First-principles data

According to r²SCAN-D4/SMD//B3LYP-D4, the aqueous-phase reaction between SiH(NH2)3 and H2O2 forming Si(OH)(NH2)3 and H2O (undissociated molecules at 1 mol/L in pure water, no explicit solvent) (remark: checked against only a few measurements) has a Gibbs energy of reaction at 25 °C of -443.5 kJ/mol.

According to transition-state theory on RPBE//r²SCAN+rVV10, the ligand transfer F* + Al(CH3)3 → CH3* + AlF(CH3)2, which hands CH3 to a top Y atom (originally bonded to 8 F) on (010) YF3 surface (1.66 nm² cell) (remark: r2SCAN+rVV10 missed its lab check on barriers; a higher saddle may lie on the way; a lower path may exist; the products lie above the transition state; the saddle may be that of another motion) has a log10 of the rate of crossing the barrier in s⁻¹ (from the gas at 1 Torr, per free site, 150 °C) of -12.0, a log10 of the rate of crossing the barrier in s⁻¹ (from the gas at 1 Torr, per free site, 250 °C) of -9.6 and a log10 of the rate of crossing the barrier in s⁻¹ (from the gas at 1 Torr, per free site, 350 °C) of -8.0.

At the LAK with a full core hole on r²SCAN geometries level, an O atom (neighbours Ga at 1.92 Å (which has 5 O), In at 2.08 Å (5 O), In at 2.11 Å (5 O)) in non-crystalline In-Ga oxide of metal composition In:Ga = 3:1 (defect-free, quenched sample 1, 1 eV broadening, energy scale calibrated to ZnO's measured peak) (remark: such values missed their lab check; a learned potential made the glass) shows an onset of the O K-edge absorption (where the cross-section reaches 0.25 Mb) of 531.57 eV, a centroid of the O K-edge absorption (over 528 to 548 eV) of 538.30 eV, a peak energy of the O K-edge absorption (1st of 4 peaks) of 533.0 eV, a peak energy of the O K-edge absorption (2nd of 4 peaks) of 534.8 eV, a peak energy of the O K-edge absorption (3rd of 4 peaks) of 538.4 eV and a peak energy of the O K-edge absorption (4th of 4 peaks) of 540.6 eV.

At the B2GP-PLYP-D3(BJ)//ωB97X-D3(BJ) level, the gas-phase dissociative electron attachment e⁻ + BMe2(AsH3) → BMe(AsH3) + CH3⁻ (remark: not checked against measurements; a ground state's spin is unsure; the neutral has a lower form) shows a thermochemical threshold energy at 0 K of 3.67 eV.

At the r²SCAN level, an O atom (bonded to 1 In and 2 Ga; 3.52 Å from the defect) at interstitial H (charge +1; as a hydroxyl; nearest metals In at 2.4 Å, Ga at 2.5 Å, In at 2.6 Å, Ga at 3.0 Å and Ga at 3.4 Å) in amorphous In-Ga oxide (In:Ga = 1:5) (remark: such values missed their lab check; a learned potential made the glass) shows a quadrupole coupling C_Q of ¹⁷O of 5.78 MHz and a field-gradient asymmetry η of 0.11.

At the scalar-relativistic r²SCAN level, a neutral Mg atom interacting with a neutral Cd atom in vacuum (lowest electronic state found, positive if the Cd end is positive) shows a dipole moment (1.1 Å apart) of -1.07 D, a dipole moment (1.2 Å apart) of -0.47 D, a dipole moment (1.3 Å apart) of -0.45 D, a dipole moment (1.4 Å apart) of -0.45 D, a dipole moment (1.5 Å apart) of -0.47 D and a dipole moment (1.6 Å apart) of -0.49 D.

At the r²SCAN-D4/SMD//B3LYP-D4 level, the oxidation of the Ge-Sn bond in the GeSn cluster model GeH2(OH)-SnH3 by aqueous peracetic acid (3 further explicit waters, etchant at 1 mol/L, one-step oxidation) (remark: this method missed its lab check; B3LYP-D4 and ωB97M-V disagree, so the saddle may be misplaced) shows a Gibbs energy barrier at 25 °C (largest rise from the reactants or any minimum reached first) of 64.3 kJ/mol and a log10 of the Eyring rate per bond in s⁻¹ (25 °C, 1 mol/L of etchant) of 1.5.

At the ωB97X-D3(BJ) level, the homogeneous gas reaction in which MoI4 and SiH2Cl2 swap ligands to yield MoClI3 and SiH2ClI shows a Mo-Cl distance (new bond in the first product) of 2.22 Å, a Mo-Cl Mayer bond order (new bond in the first product) of 1.13, a Hirshfeld charge on the Mo in the first product of 0.41 e, a Si-I distance (new bond in the second product) of 2.41 Å, a Si-I Mayer bond order (new bond in the second product) of 1.18 and a Hirshfeld charge on the Si in the second product of 0.30 e.

At the RPBE level, Pd2YSi2 (space group I4/mmm) (remark: not checked against measurements) shows a squared Drude plasma energy (along a) of 20.2 eV² and a squared Drude plasma energy (along c) of 44.2 eV².

At the r²SCAN-D4//ωB97X-D3(BJ) level, P(OH) → P + OH (gas phase) (remark: not checked against measurements) shows a bond dissociation energy at 0 K of 3.77 eV.

According to harmonic transition-state theory on r²SCAN+rVV10//rev-vdW-DF2, the dissociation step AlH(N(CH3)3)(ad) → AlH(ad) + N(CH3)3(ad) on the Ir(111) slab (remark: the same calculation in rev-vdW-DF2 missed its lab check on barriers; a bond is so stretched that an adsorbate may be little more than its pieces; the barrier may be far too high, as the path may not begin at the reactant's lowest pose) has a log10 of the forward rate constant in s⁻¹ (200 °C) of -3.5, a log10 of the forward rate constant in s⁻¹ (300 °C) of -0.5 and a log10 of the forward rate constant in s⁻¹ (400 °C) of 1.6.

According to optB88-vdW//rev-vdW-DF2, the surface reaction RuHCl3* + H* → RuCl3* + H2* on the Al-terminated RuAl(100) surface (remark: the same calculation in rev-vdW-DF2 missed its lab check; a stray imaginary mode, so a lower structure may lie near; a lower minimum lies just before the saddle; no saddle was found on the path) has an energy of the proposed path's top above the separately adsorbed reactants of 1.20 eV.